DFT results

transition-state theory on ωB97M-V//r2SCAN+rVV10 predicts that GaCl3 adsorbed on a full inhibitor layer of (dimethylamino)trimethylsilane (bound by SiMe3(NMe2) + H* → SiC3H9* + C2H7N; 2.8 per nm²), less one molecule per cell, on amorphous SiO2 with 4.1×10¹⁴ OH/cm² (1.45 nm² cell) (remark: not checked against measurements; one patch of a glass that a learned potential made; the slab has a lower form; with estimated vibrations) has a Arrhenius activation energy of molecular desorption (250 °C) of 1.13 eV, a log10 of the rate constant of molecular desorption in s⁻¹ (150 °C) of 4.4, a log10 of the rate constant of molecular desorption in s⁻¹ (250 °C) of 7.0 and a log10 of the rate constant of molecular desorption in s⁻¹ (350 °C) of 8.7.